Calculated properties

With MACE-MPA-0 (machine-learned potential), we obtain for tetragonal PtBaK2O4 (#119) a formation energy of -1.58 eV per atom. With PET-OMat-S (machine-learned potential), we obtain for CaLaMg4Cu4 (P-1) a formation energy of -0.13 eV per atom. Calculations on ZnInGeAs$_3$ (Cm) with optB88-vdW (remark: doubtful: it includes the strain energy of another functional's geometry) yield a formation energy of -0.13 eV per atom. With GGA-PBEsol, we obtain for Be8HfTi3 (Fmmm) a formation energy of -0.14 eV per atom. With rev-vdW-DF2, we obtain for ordered ZrSe$_{1.5}$Te$_{0.5}$ (C2/m) a formation energy of -1.24 eV per atom. Calculations on Sc$_6$FeAg$_2$ (Amm2) with r²SCAN-L yield a formation energy of -0.08 eV per atom. Calculations on ReHfSe$_4$ (Cmmm) with r²SCAN+rVV10 (remark: doubtful: it includes the strain energy of another functional's geometry) yield a formation energy of -0.61 eV per atom. With rVV10, we obtain for C$_{11}$H$_{20}$N$_2$Te$_3$ (P1) a formation energy of -0.03 eV per atom. With r²SCAN-L, we obtain for Ti$_2$PtSe$_6$ (C2/m) (remark: doubtful: it includes the strain energy of another functional's geometry) a formation energy of -0.92 eV per atom. With GGA-PBEsol, we obtain for Pb3HgSnS5 (R3m) a formation energy of -0.42 eV per atom. Calculations on Hf$_2$C (P-3m1) with OFR2 yield a formation energy of -0.76 eV per atom. Calculations on Fe$_3$Zn (I4/mmm) with DFT-LDA (remark: doubtful: it includes the strain energy of another functional's geometry) yield a formation energy of 0.08 eV per atom. With r²SCAN, we obtain for Mg$_3$Ag$_4$Al (I4/mmm) a formation energy of -0.19 eV per atom. Calculations on Hf3Rh2PdAl3 (P-62m) with r²SCAN yield a formation energy of -0.89 eV per atom. Calculations on C$_6$H$_3$I$_2$NSe$_3$ (P-1) with rVV10 yield a formation energy of 0.18 eV per atom. With AM05, we obtain for Y$_3$PtCd$_2$ (P-3m1) (remark: doubtful: it includes the strain energy of another functional's geometry) a formation energy of -0.59 eV per atom. Calculations on Ba$_2$PtCuSb$_2$ (P-6m2) with HSE yield a formation energy of -0.99 eV per atom. With GGA-PBEsol, we obtain for Ru2Ni4CoCu (C222) a formation energy of 0.14 eV per atom. Calculations on V$_3$S$_2$Se$_4$ (P3m1) with rev-vdW-DF2 yield a formation energy of -0.80 eV per atom. Calculations on Ag2AlTlS4 (I-4) with GGA-PBEsol yield a formation energy of -0.45 eV per atom. With vdW-DF-C09, we obtain for MgTiHgGa (Pmmm) a formation energy of -0.35 eV per atom. With PET-OMAD-S (machine-learned potential), we obtain for K$_3$AsS$_4$ (I-42m) a formation energy of -0.77 eV per atom. With GGA-PBEsol, we obtain for Ba$_2$PtNiO$_6$ (Fm-3m) a formation energy of -1.50 eV per atom. Calculations on Ti$_6$Ge$_2$Si (P-62m) with AM05 (remark: doubtful: it includes the strain energy of another functional's geometry) yield a formation energy of -0.72 eV per atom.